Computed values

[SevenNet-l3i5 (machine-learned potential)] CuSn₃O₄ (P4mm), aluminum atom occupying a copper lattice site (Al_Cu), site fraction 1/4 (remark: doubtful: it includes the strain energy of another functional's geometry): substitution energy E_sub = -3.79 eV